compound & case & functional & remark & solute-induced increase in specific grain boundary resistance [fΩ m²] & specific resistance [fΩ m²] & average probability of electron reflection [%] & conductance per area from the Landauer formula [×10¹⁵ S/m²] \\
\hline
S at the Σ5 (310)[001] symmetric tilt grain boundary in fcc Ir & interstitial dopant, areal concentration 1.07×10¹⁸ m⁻² & LAK + Landauer transport & the same calculation in r2SCAN missed its lab check on pure metals' clean boundaries; may not be converged & -0.009 & 0.811 & 62.0 & 0.7648 \\
sulfur at the Σ13 (431) symmetric tilt boundary about the [-111] axis in fcc copper & replacing Cu, 1.02 solute atoms per nm² & r2SCAN + Landauer transport & this method missed its lab check on pure metals' clean boundaries; may not be converged & 0.136 & 0.278 & 24.3 & 0.8755 \\